[r2SCAN+rVV10] otherwise H-covered Si(001)-2×1, band of the bend of GeH bonded to three Si (2 modes per cell) at the reacting site after the step Cl* + H* → HCl(g) (with one atom from each of two neighbouring top atoms that aren't dimerised (SiH-Cl and GeH-H); each site atom also has an outer H), 2.4 nm² cell (remark: not checked against measurements; this method's intensities are noisy on Si and Ge, and weak ones by twofold or more; the product may have lower forms): infrared intensity (per cell, field normal to the surface) = 0.2 km/mol